Task: estimate the r2SCAN result for Li2ScReN4 [I212121, no. 24].
Answer: ΔE_f -0.9 eV atom⁻¹

Q: What does r2SCAN shifted to the HSE06 gap give for Na3Y2(BO3)3 [Amm2, no. 38]?
A: The direct absorption edge (α = 1 μm⁻¹) is 6.36 eV, the theoretical absorption onset relative to the band gap is 0.70 eV, the direct absorption edge (α = 10 μm⁻¹) is 7.35 eV, the α_dir(589 nm) is 0.00 per μm and the theoretical maximum power conversion efficiency of a 0.5 μm thick solar cell from direct absorption is 0.0 %.

Task: estimate the r2SCAN result for VRh4Zn3 [Pmmm, no. 47].
Answer: interband part of Im ε(ω) at a photon energy of 3 eV 19 and interband part of Im ε(ω) at a photon energy of 5 eV 6.0

Task: estimate the r2SCAN result for TaNiAl [Amm2, no. 38].
Answer: V/N 14 Å^3/atom

Task: estimate the r2SCAN result for LaCo3Zn2 [P6/mmm, no. 191].
Answer: interband part of Im ε(ω) at a photon energy of 0.5 eV 40, interband part of Im ε(ω) at a photon energy of 0.75 eV 40, interband part of Im ε(ω) at a photon energy of 1 eV 38, interband part of Im ε(ω) at a photon energy of 1.25 eV 25, interband part of Im ε(ω) at a photon energy of 1.5 eV 20 and interband part of Im ε(ω) at a photon energy of 2 eV 17

Q: What does r2SCAN give for Rh5AuZn6 [Immm]?
A: The 4d-projected electron count per Rh site in the occupied bands is 8.8, the Rh 4d-band center vs. E_F (occupied states) is -1.96 eV, the 5d-projected electron count per Au site in the occupied bands is 9.7, the Au 5d-band center vs. E_F (occupied states) is -5.09 eV, the 3d-projected electron count per Zn site in the occupied bands is 10 and the Zn 3d-band center vs. E_F (occupied states) is -6.89 eV.

Q: What does r2SCAN give for SrMg2Au [Cmcm, no. 63]?
A: The absorption cross section per particle volume (C_abs/V) for a small sphere immersed in water, 400 to 700 nm is 20 μm²/μm³ and the absorption cross section per particle volume (C_abs/V) for a small sphere immersed in water, 700 to 1350 nm is 6.1 μm²/μm³.

Q: What does r2SCAN+rVV10 give for BS2 [P21/c]?
A: The pressure coefficient of the band gap dE_g/dP is -124 meV/GPa, the theoretical derivative of the band gap with respect to ln V is 1.71 eV, the theoretical V(∂E_g^dir/∂V) is 0.81 eV and the bulk modulus −V(∂P/∂V) is 13.7 GPa.